Formula	Space group	Method	Result
La$_{4}$Co$_{3}$MnO$_{12}$	P-1	r²SCAN+U	Mn–O nearest-neighbor distance 1.91 angstrom; Co–O nearest-neighbor distance 1.92 angstrom; La–O nearest-neighbor distance 2.42 angstrom
Ca$_{5}$MgPd$_{6}$	Immm	r2SCAN	stiffness matrix element C$_{44}$ 28.2 GPa; stiffness matrix element C$_{55}$ 13.7 GPa; stiffness matrix element C$_{66}$ 28.0 GPa
Ni2MnTe3	C2/m	r2SCAN	absolute local spin moment on Ni including SOC 0.46 μ_B; absolute local spin moment on Mn including SOC 3.91 μ_B; net μ$_{spin}$ (SOC) 2.57 μB per formula unit
FePaF6	Immm	r²SCAN+U	calculated band gap 1.73 eV